Computed values

| Crystal | Space group | Method | Volume [Å³/atom] |
|---|---|---|---|
| K3NbO2SeS | Cm | GGA-PBEsol | 27.8 |
| La2PTe | Pmmn | GGA-PBEsol | 29.6 |
| Cs2TeCl4Br2 | I4/mmm | PET-OMat-S (machine-learned potential) | 37.2 |
| LaPt | Fm-3m | GGA-PBEsol | 26.0 |